First-principles data

| compound | symmetry | functional | result |
|---|---|---|---|
| TaPt12Al3 | P4/mmm | r2SCAN | colour CIELAB (L*) 82; colour CIELAB (a*) -1; colour CIELAB (b*) -1; colour CIELAB (C*) 2 |
| YPtGa5 | P4/mmm | r2SCAN | plasma frequency 6.06 eV; rms Fermi velocity 8.87 ×10⁵ m/s; resistivity times mean free path 12.4 ×10⁻¹⁶ Ω m²; lowest plasma frequency 4.46 eV; highest plasma frequency 6.72 eV; resistivity times mean free path along best axis 10.2 ×10⁻¹⁶ Ω m² |
| Rb2Pt3NpS6 | Fmmm | r²SCAN+rVV10 | energy above hull 0.0 meV/atom; cohesive energy 4.76 eV/atom; density 6.73 g/cm³; formation energy with spin-orbit coupling -1.129 eV/atom |
| SrRuB | P4/nmm | r²SCAN+rVV10 | mean Bader basin volume (Sr) 31.8 Å³; mean Bader basin volume (Ru) 19.6 Å³; mean Bader basin volume (B) 13.3 Å³ |
| Nb3CSb | Cmcm | r2SCAN | mean Bader basin volume (Nb) 15.0 Å³; mean Bader basin volume (C) 11.6 Å³; mean Bader basin volume (Sb) 25.3 Å³ |
| ordered TiIBr0.5Cl0.5 | Pmn21 | r²SCAN+U+rVV10 | formation energy -1.33 eV/atom |
| (H3O)C2O2Cl2F·5H2O | P-1 | r²SCAN+rVV10 | energy above hull 96 meV/atom; cohesive energy 3.80 eV/atom; density 1.65 g/cm³ |
| BaPd5Al2 | Immm | r2SCAN | volume 18.5 Å³/atom |